Simulation summary

According to r²SCAN+rVV10 with HSE06 band edges, CdTe(100) contacted by YP(100) (remark: this method failed a lab check: a barrier's change between two metals on one substrate) has a Schottky barrier to the conduction band of 0.787 eV and a Schottky barrier to the valence band of 0.504 eV.
At the r²SCAN+rVV10 level, an Au(111)/PtS2(0001) stack shows a minimum atom–atom distance between film and substrate of 2.46 Å and an interface dipole potential step ΔV of -0.0263 eV.
According to r²SCAN+rVV10 with HSE06 band edges, Li2AgSb(100) on an InSb(100) substrate, fit 2 has a VBM of Li2AgSb relative to InSb of 0.700 eV and a CBM of Li2AgSb relative to InSb of 1.28 eV.
At the r²SCAN+rVV10 level, P4/mmm TiAlN2(001) [rock salt (100)] on F-43m AlP(110) (remark: this method failed a lab check: work of separation) shows an interfacial work of separation of 1.19 J m-2.
At the r²SCAN+rVV10 with HSE06 band edges level, BaZnF4(110) on a GeSe(100) substrate shows a VBM of BaZnF4 relative to GeSe of -3.67 eV and a CBM of BaZnF4 relative to GeSe of 2.16 eV.
At the r²SCAN+rVV10 level, a Ni2In3(10-10)/BiOCl(001) stack shows a minimum atom–atom distance between film and substrate of 2.54 Å and an interface dipole potential step ΔV of -0.228 eV.
At the r²SCAN+rVV10 with HSE06 band edges level, R-3m MgAl2Se4(0001) on P42/mnm SnO2(100) shows a VBM of MgAl2Se4 relative to SnO2 of 2.81 eV and a CBM of MgAl2Se4 relative to SnO2 of 1.92 eV.
According to r²SCAN+rVV10, a Pt(111)/AgInO2(01-12) stack has a minimum atom–atom distance between film and substrate of 2.07 Å and an interface dipole potential step ΔV of 0.904 eV.
At the DFT (r2SCAN) level, BeHf on amorphous HfO2 (remark: a learned potential made the glass) shows a vacuum work function of the electrode cleaved from the insulator of 3.73 eV and a work of separation with slabs frozen at the interface geometry of 3.83 J m-2.
At the HSE06 with spin–orbit coupling level, the AlSb/InP0.5625As0.4375 heterojunction (substrate: InP0.5625As0.4375(110)) shows a CBM of InP0.5625As0.4375 relative to AlSb of -0.720 eV, a VBM of AlSb relative to InP0.5625As0.4375 of 0.645 eV, a calculated energy gap of AlSb of 0.950 eV and a calculated energy gap of InP0.5625As0.4375 of 0.875 eV.
According to DFT (r2SCAN), TiMoAl6 [P4/mmm] has a net magnetization of 0.00 Bohr magnetons per atom.
According to DFT (r2SCAN), BaSi deposited on Si(001) has a specific interfacial energy of 0.477 J m-2.